Calculated properties

RPBE ΔSCF on r²SCAN+rVV10 geometries predicts that an N atom (bonded to N and O) of intact adsorbed N2O on (2×2) phase of fcc-site O on Ir(111) at 1/4 ML coverage (coverage 0.98 per nm²) (remark: at best metastable, as a reacted form is lower) has an EB(N 1s) (EF = 0, calibrated to one experimental line) of 402.74 eV.
ωB97M-V//ωB97X-D3(BJ) gives gaseous Rh(C2Me2) (name: (2-butyne)rhodium) (remark: not checked against measurements; a ground state's spin is unsure) an AIE of 6.83 eV.
DFT-HSE06 gives an O vacancy in a stack of amorphous HfO2 and amorphous SiO2 between TiN(001) electrodes with 1.7 more O per nm² (9.0 Å from the electrode's outer plane at interface 2 (with the amorphous SiO2) and 1.8 Å from the boundary between the oxides, in the amorphous SiO2, at a site bonded to 2 Si, 8.6×10¹³ per cm²) (remark: one site in one model; only metastable here) a charge state q(EF = EF,electrode) of 0.00 e, a number of electrons transferred from the defect to the electrode (Bader) of 0.00 and a shortest Si-Si distance across the vacancy of 2.43 Å.
rev-vdW-DF2 predicts that Ag_6 on Si(111):CH3, one CH3 per outermost Si atom (lowest form found, unreacted with the surface) (remark: the same calculation in r2SCAN+rVV10 missed its lab check; the program warned about an electronic state) has a detachment energy of one atom to an isolated adatom of 2.25 eV.
DFT-HSE06 gives V_O in amorphous In-Ga-O (In:Ga = 1:1 at. ratio) (180-atom sample no. 1, Fermi level at the conduction band minimum, against ½O2) (remark: a learned potential made the glass; not checked against measurements) an E_f + Em (lowest formation energy, long-range migration barrier), q = +2 of 3.06 eV.
PBE0-D3(BJ) predicts that the gas-phase reaction Sn(OEt)2 → Sn(OH)(OEt) + C2H4 (remark: not checked against measurements) has an enthalpy of activation at 298 K (one step) of 253.7 kJ/mol and a ΔS‡ (298 K, 1 bar), one step of 2 J/(mol K).
DFT-HSE06 gives the complex formed by interstitial hydrogen and a boron dopant on a silicon site (H_i–B_Si) in alpha-quartz SiO2 in P3_221, no. 154 (charge +1, spin 1/2, about C1 symmetry, nucleus: H with 1 O at 0.98 Å, part of the defect, 2.92 Å from the atom with the most spin) (remark: HSE06, which gave the structure, may spread the hole too far) a ¹H isotropic hyperfine coupling constant of 0.09 MHz, a T(¹H) (A∥ = A_iso + 2T) of 2.46 MHz and a site spin magnetisation (Voronoi-cell integration) of -0.001 electrons.
LDA on r²SCAN+rVV10 geometries predicts that a shorted capacitor of tetragonal (P4mm) KNbO3 (001) between Co-ended CoAl(001) electrodes (17 cation planes thick, ending in KO, CsCl-type CoAl strained to fit the film, abrupt single-domain model) (remark: the same calculation in r2SCAN+rVV10 missed its lab check; sensitive to spin; carriers spilled into the film in r2SCAN+rVV10, so barriers and fields reflect a pinned band edge, not the interface; includes any change in the interface's bonding) has a ΔΦB for electrons (P away from electrode − P toward electrode) of 0.64 eV.
optB88-vdW//r²SCAN+rVV10 gives the reaction Hf(NMe2)4 → Hf(NMe2)3* + NMe2* (Hf(NMe2)4 = tetrakis(dimethylamido)hafnium) at a full inhibitor layer of (dimethylamino)trimethylsilane (bound by SiMe3(NMe2) + H* → SiC3H9* + C2H7N; 2.7 per nm²), less one molecule per cell, on amorphous MoO3 with 4.1 × 10¹⁴ OH/cm² (model of Mo native oxide) (1.46 nm² cell) (remark: not checked against measurements; one patch of a glass that a learned potential made) a final-state energy with products adsorbed, relative to reactants at infinite separation of -1.34 eV.
transition-state theory on ωB97M-V//r²SCAN+rVV10 gives tetrakis(ethylmethylamido)hafnium adsorbed on a full inhibitor layer of butylphosphonic acid (bound by BuPO3H2 + OH* → PC4H10O3* + H2O; 3.3 per nm²) on amorphous HfO2 surface with an OH density of 6.7 nm⁻² (1.19 nm² cell) (remark: not checked against measurements; one patch of a glass that a learned potential made; with estimated vibrations) a log10 of the rate constant for non-dissociative desorption in s⁻¹ at 150 °C of 11.0 and a log10 of the rate constant for non-dissociative desorption in s⁻¹ at 250 °C of 12.8.
r²SCAN+rVV10 predicts that wurtzite ZnO with Mg on 50% of the cation sites (stress-free, one quasi-random Zn24Mg24O48 cell, uniform polarization reversal through the layered hexagonal structure) (remark: this method missed its lab check; real films switch at far lower fields) has an Ec,int from the path's maximum slope, forward direction of 9.2 MV/cm and a homogeneous-switching coercive field from the path's steepest slope, backward of 9.3 MV/cm.
transition-state theory on rev-vdW-DF2//r²SCAN+rVV10 predicts that the reaction O-H* + WF6 → O-WF5* + HF (first ligand exchange) on hydroxylated α-Al2O3(0001), with 15.3 bridging OH per nm² (1.37 nm² cell) (remark: r2SCAN+rVV10 missed its lab check on barriers; the products lie above the transition state) has a log10 of the rate constant in s⁻¹ from an intermediate at 100 °C of 8.0, a log10 of the rate constant in s⁻¹ from an intermediate at 200 °C of 9.2, a log10 of the rate constant in s⁻¹ from an intermediate at 300 °C of 10.0 and a log10 of the rate constant in s⁻¹ from an intermediate at 400 °C of 10.6.
TASK on r²SCAN geometries predicts that Mg-substituted InAs (F-43m, In-site dopant fraction 6.25%, dopant concentration 1.1×10²¹ cm⁻³) (periodic array of neutral dopants, at the undoped r2SCAN+rVV10 lattice, no spin-orbit coupling) (remark: not checked against measurements) has a number of free holes per dopant atom of 1.
LAK on r²SCAN geometries gives an O atom (bonded to 2 In and 1 Ga; 3.50 Å from the defect) at an O vacancy (charge 0; the missing O was bonded to 3 In and 1 Zn; nearest metals In at 1.5 Å, In at 2.0 Å, Zn at 2.8 Å, In at 2.8 Å and In at 3.3 Å) in low-density amorphous InGaZnO4 (5.24 g/cm³) (remark: such values missed their lab check; a learned potential made the glass) a ¹⁷O quadrupole coupling constant (C_Q) of 4.86 MHz.
r²SCAN+rVV10//rev-vdW-DF2 predicts that OH adlayer on the Al-terminated Al3Ti (110) facet (1.4 nm² cell) (remark: not checked against measurements; the surface itself rearranges) has a mean formation energy per adsorbate at 10.7 per nm², against H2O(g) and H2(g) of -1.52 eV, a mean formation energy per adsorbate at 12.9 per nm², against H2O(g) and H2(g) of -1.54 eV and a mean formation energy per adsorbate at 15.0 per nm², against H2O(g) and H2(g) of -1.48 eV.
ωB97M-V//PBE0-D3(BJ) gives the gas-phase reaction Pt(CH2CHCH2)2 → PtH(CH2CHCH2) + CH2CCH2 (remark: not checked against measurements) a ΔH_298K of reaction of 267.3 kJ/mol.